With DFT (PBEsol), we obtain for Sc2Cu2Sn (P4/mbm, no. 127) an enthalpy of formation of -0.49 eV per atom.
With DFT (PBEsol), we obtain for PdTl2 (I4/mcm, no. 140) an enthalpy of formation of -0.16 eV per atom.
Calculations on BaSrSH2 (C2/m, no. 12) with DFT (PBEsol) yield an enthalpy of formation of -1.17 eV per atom.
With N12, we obtain for LaAuGe (P-6m2, no. 187) (remark: doubtful: it includes the strain energy of another functional's geometry) an enthalpy of formation of -0.81 eV per atom.
Calculations on Ti5VRh6 (Immm, no. 71) with DFT (r2SCAN) yield an enthalpy of formation of -0.78 eV per atom.
Calculations on TaRhCu2Ni2 (Imm2) with DFT (PBEsol) yield an enthalpy of formation of -0.22 eV per atom.
With MACE-MPA-0 (machine-learned potential), we obtain for TaMo3Ir8Co4 (Cm, no. 8) an enthalpy of formation of -0.28 eV per atom.
Calculations on Ru4Pt (P63/mmc, no. 194) with SevenNet-l3i5 (machine-learned potential) yield an enthalpy of formation of 0.03 eV per atom.
With DFT (r2SCAN), we obtain for LaPdNiSb2 (P4/nmm, no. 129) an enthalpy of formation of -0.88 eV per atom.
Calculations on V4Ru4Ir5 (I4/m, no. 87) with PET-MAD-S 1.6 (machine-learned potential) yield an enthalpy of formation of -0.37 eV per atom.
Calculations on La2ZnSi (P21/m) with hybrid DFT (HSE06) (remark: doubtful: it includes the strain energy of another functional's geometry) yield an enthalpy of formation of -0.58 eV per atom.
Calculations on W2Mo5CrN8 (P3m1, no. 156) with r2SCAN+rVV10 yield an enthalpy of formation of -0.51 eV per atom.